Calculated properties

crystal  symmetry  method  remark  energy of mixing from Ba2LaNbO6 and Ca2LaNbO6 in the I4/m structure [meV/atom]
BaCaLaNbO6  I-4, tetragonal  r2SCAN meta-GGA  doubtful: the cell and its end members may not have kept one structure  -8.584